We ran r²SCAN on cesium substituting for rubidium in RbKAuSb (P21/m) (substituted fraction x = 1/8) and found that its lattice parameter a is 6.349 Å, its lattice parameter b is 6.774 Å, its c is 7.096 Å, its ⟨dNN⟩ (dopant site, 15-fold coordination) is 4.014 Å and its lattice volume change on a per-atom basis is 0.877 %. We ran r²SCAN on Sn5Ge7 (Cm) and found that its lattice parameter a is 22.19 Å, its lattice parameter b is 4.266 Å and its c is 7.036 Å. When bismuth substituting for antimony in RbKNaSb (F-43m) (substituted fraction x = 1/8) is calculated with r²SCAN, the lattice parameter a is 8.218 Å, the ⟨dNN⟩ (dopant site, 8-fold coordination) is 3.581 Å and the lattice volume change on a per-atom basis is 0.679 %. We ran r²SCAN on In7GaGeP7 (P1) (two dopants in close proximity) and found that its lattice parameter a is 8.287 Å, its lattice parameter b is 8.305 Å, its c is 13.88 Å and its minimum distance between the two germanium atoms is 3.848 Å. We ran PBEsol on a thin (10-10)-oriented layer of Sr2Pt3Zn6 (~13 Å thick, indexed on the ordered crystal's axes) and found that its lattice parameter a is 4.100 Å, its lattice parameter b is 7.705 Å, its mean nearest-neighbour distance is 2.620 Å and its thickness d from the bottommost to the topmost atom is 11.39 Å. We ran r²SCAN on Cd substituting for Al in Ti5ZnAl2 (C2/m) (1 in 8) and found that its lattice parameter a is 5.672 Å, its lattice parameter b is 5.671 Å, its c is 8.537 Å, its ⟨dNN⟩ (dopant site, 12-fold coordination) is 2.872 Å and its lattice volume change on a per-atom basis is 0.949 %. We ran r²SCAN on indium substituting for cadmium in CdHg2ZnTe4 (P-4m2) (substituted fraction x = 1/4) and found that its lattice parameter a is 4.567 Å, its c is 13.03 Å, its ⟨dNN⟩ (dopant site, 4-fold coordination) is 2.854 Å and its lattice volume change on a per-atom basis is 1.195 %. We ran r²SCAN on a two-dimensional (2D) nanosheet of HfZrTa2Se8 and found that its lattice parameter a is 3.634 Å, its lattice parameter b is 12.65 Å and its thickness d from the bottommost to the topmost atom is 3.272 Å. When BaAs2Te2Se6 (P-1) is calculated with HSE06, the lattice parameter a is 5.784 Å, the lattice parameter b is 7.340 Å, the c is 8.713 Å, the calculated density is 4.796 g cm⁻³, the mean nearest-neighbour distance is 2.531 Å and the closest atom–atom distance is 2.371 Å. We ran r2SCAN+D3(BJ) on arsenic substituting for tellurium (site 2 of 4) in Hf3ZrSe4Te4 (P3m1) (substituted fraction x = 1/12) and found that its lattice parameter a is 3.836 Å, its c is 26.05 Å, its ⟨dNN⟩ (dopant site, 3-fold coordination) is 2.629 Å and its lattice volume change on a per-atom basis is -0.829 %. When zinc substituting for silicon (9-fold site) in ScRh3Si7 (R-3c) (substituted fraction x = 1/28) is calculated with r²SCAN, the lattice parameter a is 7.554 Å, the c is 19.56 Å, the ⟨dNN⟩ (dopant site, 9-fold coordination) is 2.607 Å and the lattice volume change on a per-atom basis is 0.348 %. When Sr2TeI2 (P-3m1) is calculated with r2SCAN+D3(BJ), the lattice parameter a is 4.739 Å and the c is 10.84 Å.